We ran DFT-PBEsol on substitutional P on the Ir site at the Σ3 (112)[11̄0] symmetric tilt grain boundary of CsCl-type IrAl (one solute atom per 0.88 nm²) (remark: not checked against measurements) and found that its Rice-Wang change in the work of separation per solute atom (negative if embrittling) (solute at its most stable site on either fracture surface) is -3.72 eV.